crystal  space group  case  theory  remark  highest Γ-point phonon frequency [cm⁻¹]
Ti2Sn  No. 194  +3% biaxial strain in the (0001) plane, other dimensions held  DFT-PBEsol  without LO-TO splitting  284
GaAl2P3  No. 71  -  GFN1-xTB (tight binding)  without LO-TO splitting  256
In4PBiSb2  No. 38  -  PET-MAD-S 1.6 (machine-learned potential)  without LO-TO splitting  273
ScRuZn2  I4/mmm  -  PET-OMAD-S (machine-learned potential)  without LO-TO splitting  278
Ga4PAs2Sb  No. 82  -2% uniaxial strain along [110]  GFN1-xTB (tight binding)  without LO-TO splitting  302
VFeF6  R-3  -2% biaxial strain in the (0001) plane  DFT-r2SCAN  without LO-TO splitting  548
TeS2  Fdd2  -  DFT-PBEsol  without LO-TO splitting  335
WMoO6  No. 160  at 4 GPa  MACE-MPA-0 (machine-learned potential)  without LO-TO splitting  1044